First-principles data

| Formula | Symmetry | Case | Method | Result |
|---|---|---|---|---|
| Br6 K2 Tc1 | Fm-3m, cubic | - | HSE | theoretical smallest direct gap 2.50 eV |
| defect chalcopyrite CdGa2Te4 | I-4 | - | r²SCAN+rVV10 | hole effective mass mh* in the (001) plane 0.57 m_e; effective mass of holes in the c direction 0.60 m_e |
| B4 Cr1 Mg1 | Pbam, orthorhombic | - | r²SCAN | mean net atomic charge of Mg from Bader analysis 1.71 e; mean net atomic charge of Cr from Bader analysis 0.97 e; mean net atomic charge of B from Bader analysis -0.67 e |
| B2 In3 Rh6 Sn2 | P-62m, hexagonal | - | r²SCAN | modulus of elasticity in shear 72.2 GPa; Young's modulus (Y) 188 GPa; Poisson's ratio 0.30; ρ_calc 9.66 g cm⁻³; bulk modulus 159 GPa; universal elastic anisotropy index 0.22 |
| TbNiGe3 | Cmmm | - | r²SCAN | real part ε1 of the complex permittivity for 633 nm light 1.8; ε2 at 633 nm 23 |
| Au1 La1 Te1 | P4/nmm, tetragonal | - | r²SCAN+rVV10 | average Bader volume per La atom 21.4 Å³; average Bader volume per Au atom 26.4 Å³; average Bader volume per Te atom 38.5 Å³ |
| In3 Mn2 Zr3 | P-62m, hexagonal | - | r²SCAN | m(Zr) -0.48 μ_B; m(Mn) 3.33 μ_B |
| C18H24CdN10O6 | P-1, triclinic | - | r²SCAN with spin–orbit coupling | spin splitting of the valence band 0.00 meV; spin-splitting parameter α of the valence band 0.00 eV Å; SOC-induced conduction-band spin splitting 0.00 meV; spin-splitting strength α in the conduction band 0.00 eV Å |
| BaTiV2O8 | C2/m | - | r²SCAN shifted to the HSE06 gap | n∞ 2.04; high-frequency dielectric constant 4.16; n at 589 nm 2.11; Δn (long-wavelength limit) 0.040; Δn at 589 nm 0.038; reciprocal dispersive power 19 |
| B2 Ru5 Ta2 Zn1 | P4/mbm, tetragonal | - | r²SCAN | orbital-resolved DOS at EF for Ta 5d (eV⁻¹ per Ta atom) 0.48; orbital-resolved DOS at EF for Ru 4d (eV⁻¹ per Ru atom) 0.60; orbital-resolved DOS at EF for Zn 3d (eV⁻¹ per Zn atom) 0.049; orbital-resolved DOS at EF for B 2p (eV⁻¹ per B atom) 0.078 |
| Fe3 Ni1 Si1 | P2_13, cubic | - | r²SCAN | iron 3d occupation number per atom 6.7; mean energy of the filled iron 3d states measured from the Fermi level -2.93 eV; nickel 3d occupation number per atom 8.9; mean energy of the filled nickel 3d states measured from the Fermi level -2.73 eV; silicon 3p occupation number per atom 3.4; mean energy of the filled silicon 3p states measured from the Fermi level -4.70 eV |
| Sr3CaMn2FeO10 | I4mm | - | r²SCAN+U | zz component of the Ca electric-field-gradient tensor in its principal axis system -1.41 ×10²¹ V/m²; EFG asymmetry parameter η at the Ca site 0.00; absolute value of the nuclear quadrupole coupling constant of calcium 1.39 MHz; Ca NQR frequency ν_NQR (highest line) 0.299 MHz; zz component of the Fe electric-field-gradient tensor in its principal axis system 0.15 ×10²¹ V/m²; EFG asymmetry parameter η at the Fe site 0.00 |
| O6 Ra2 Ru1 Y1 | Fm-3m, cubic | - | r²SCAN | zz component of the Ra electric-field-gradient tensor in its principal axis system 0.58 ×10²¹ V/m²; EFG asymmetry parameter η at the Ra site 0.00; zz component of the Y electric-field-gradient tensor in its principal axis system -0.014 ×10²¹ V/m²; EFG asymmetry parameter η at the Y site 0.00; zz component of the Ru electric-field-gradient tensor in its principal axis system 0.031 ×10²¹ V/m²; EFG asymmetry parameter η at the Ru site 0.00 |
| Cl1 Ge1 S1 | Cm, monoclinic | - | HSE | theoretical smallest direct gap 2.64 eV; bandgap calculated with spin–orbit coupling (SOC) 2.41 eV |
| Au5 Ge1 Sr2 | I4mm, tetragonal | - | r²SCAN | gold 5d occupation number per atom 9.8; mean energy of the filled gold 5d states measured from the Fermi level -4.62 eV; germanium 4s occupation number per atom 1.6; mean energy of the filled germanium 4s states measured from the Fermi level -9.14 eV; germanium 4p occupation number per atom 3.3; mean energy of the filled germanium 4p states measured from the Fermi level -3.69 eV |
| Cs1 Eu1 Te3 Zn1 | Cmcm, orthorhombic | Mössbauer hyperfine parameters of 151Eu | r²SCAN+rVV10 | Eu isomer shift δ (vs. EuF3) -5.6 mm/s; signed quadrupole coupling constant (QCC) of Eu -0.68 mm/s |